When an O atom (bonded to 3 In and 1 Zn; 3.27 Å from the defect) at an O vacancy holding one H (charge -1; as H on metal; the missing O was bonded to 2 In and 1 Ga; nearest metals Ga at 1.8 Å, In at 2.2 Å, In at 2.5 Å, Ga at 3.2 Å and In at 3.5 Å) in low-density a-InGaZnO4 model with ρ = 5.24 g·cm⁻³ is calculated with LAK on r2SCAN geometries (remark: such values missed their lab check; a learned potential made the glass; metals trap two of the electrons, and in HSE06 such forms are almost never as stable as charge +1; includes a lasting rearrangement of the glass), the quadrupole coupling C_Q of ¹⁷O is -0.77 MHz.